DFT results

compound  symmetry  system  theory  remark  result
Mg-V-Rh-Ga compound MgVRh4Ga2  P4/mmm  -  MACE-MPA-0 (machine-learned potential)  -  formation energy from the elements -0.64 eV atom⁻¹
Ba2BiTaO6 (barium bismuth tantalum oxide)  C2/m  uniaxial [010] strain of -1.5%  DFT-r2SCAN  -  strain-induced change in total energy 1.932 meV per atom; applied uniaxial stress (σ > 0 for tension) -2.430 GPa
Mg-Cd-Y-Zn compound MgCdY6Zn4  P4/mmm  -  DFT-HSE06  -  cell volume per atom 24.4 Å^3/atom
Cd3Mg3S2Se4  P3m1  -  DFT-PBEsol  -  cell volume per atom 26.0 Å^3/atom
Pt-Ru compound PtRu8  I4/mmm  -  DFT-PBEsol  -  formation energy from the elements 0.07 eV atom⁻¹
Sc3CuPd  P2/m  -  PET-OMat-S (machine-learned potential)  -  bulk modulus B_0 76 GPa
AuSnSb (gold tin antimonide)  F-43m  -  DFT-r2SCAN  doubtful  energy relative to the P-43m phase 0.53 meV per atom
KAuS2 (potassium gold sulfide)  Cmcm  -  DFT (LDA)  -  calculated lowest direct bandgap 1.147 eV
V2MoO6 (vanadium molybdenum oxide)  P-31m  lattice parameters set to Ta2MoO6 values  DFT-r2SCAN  doubtful  max. atomic spin moment m_s 1.424 μB
HfCl4  P2/c  +2% biaxial strain in the (001) plane  SCAN  -  average electron effective mass 2.71 m₀
Cr-Co compound CrCo7  P4/mmm  under biaxial strain of +3% in the (001) plane  DFT-r2SCAN  -  net magnetization 1.89 μB per atom
MoGaOF2  P4/mmm  -  PBEsol+DMFT  -  largest long-lived d-shell local moment in the paramagnetic state 1.891 μB; max. instantaneous d moment 2.283 μB
In3BP4  R-3m  at a pressure of 6 GPa  DFT-HSE06  doubtful: the k-mesh, or the interpolation on it, may be too coarse  DOS within ~0.2 eV of E_F 0.278 states/eV per atom
Mg2ZrGeO6  R3  -  TPSS  -  average electron effective mass 1.03 m₀
WNb3S7Te  Pm  at 4.5 GPa  r2SCAN+rVV10  -  unit-cell parameter a 5.707 Å; unit-cell edge length b 3.299 Å; cell length c 11.98 Å; ρ_calc 5.999 g/cm^3; ⟨d_NN⟩ 2.451 Å; minimum first-shell distance around S 2.387 Å
Hf2CoPd3Ge3  Amm2  -  SevenNet-l3i5 (machine-learned potential)  doubtful: it relaxed to a cell whose proportions differ from the given one's by over 8%  bulk modulus B_0 153 GPa
CsRbHg4As2 (cesium rubidium mercury arsenide)  Pmm2  -  PBEsol0  doubtful  calculated VBM–CBM gap 0.20 eV
Co-Ni compound Co5Ni4  I4/mmm  sheared by +1.5% between the [001] and [110] axes  DFT-PBEsol  -  DOS within ~0.2 eV of E_F 1.023 states/eV per atom; spin polarization P close to the Fermi level -69.99 %; max. atomic spin moment m_s 1.637 μB; strain-induced change in total energy 1.253 meV per atom; shear stress 2.569 GPa
C13H10N4O5  C2  at a pressure of 1 GPa  HISS  doubtful  average electron effective mass 2.75 m₀
LiCd2GaS4 (lithium cadmium gallium sulfide)  I-4  under biaxial strain of +3% in the (001) plane  DFT-PBEsol  -  average electron effective mass 0.20 m₀
AgCd2AlTe4 (silver cadmium aluminum telluride)  I-42m  -  DFT-PBEsol  -  calculated VBM–CBM gap 0.86 eV
YPt2Ge2  I4/mmm  -  DFT-HSE06  -  calculated VBM–CBM gap 0.00 eV
Ti-Nb-Mn compound Ti3NbMn4  Pmmm  -  MACE-MPA-0 (machine-learned potential)  -  formation energy from the elements -0.28 eV atom⁻¹
TlSe-type InGaTe2  -  under biaxial strain of -1% in the (100) plane  SOGGA  -  strain-induced change in total energy 1.396 meV per atom; average in-plane stress (tensile positive) -0.764 GPa
Pb3MgHg2Te6 (lead magnesium mercury telluride)  Cmmm  at a pressure of 2 GPa  DFT-r2SCAN  -  unit-cell parameter a 6.274 Å; unit-cell edge length b 18.41 Å; cell length c 6.280 Å; ρ_calc 8.300 g/cm^3; ⟨d_NN⟩ 3.013 Å; minimum first-shell distance around Te 2.862 Å
La2Au4Zn2AlGa  C222  sheared by +3.6% between the [100] and [010] axes  DFT-HSE06  doubtful: the k-mesh, or the interpolation on it, may be too coarse  DOS within ~0.2 eV of E_F 0.543 states/eV per atom
Al6N5As  R3  -  DFT-HSE06  -  unit-cell parameter a 5.628 Å; cell length c 15.66 Å; ρ_calc 3.558 g/cm^3; ⟨d_NN⟩ 1.943 Å
Ti2Co3Ge (titanium cobalt germanide)  P6_3/mmc  -  DFT-HSE06  doubtful: it includes the strain energy of another functional's geometry  formation energy from the elements -0.12 eV atom⁻¹
Mg2HgZn2Te5  I-4m2  -  PET-OMat-S+D3(BJ) (machine-learned potential)  -  wavenumber of the lowest-lying optical phonon at the Brillouin zone centre (negative if imaginary) 24.72 cm-1
Cu8GaGe2 (copper gallium germanide)  Immm  lattice parameters set to Ni8GaGe2 values  DFT-HSE06  -  calculated VBM–CBM gap 0.00 eV
Eu2Pd2Ag  C2/c  -  DFT-PBEsol  -  longitudinal acoustic velocity (polycrystalline average) 3.302 km s⁻¹; polycrystalline transverse sound velocity 1.607 km s⁻¹; elastic Debye temperature θ_D 192.1 K
Sr2BiI  Imma  -  WC  -  average electron effective mass 0.10 m₀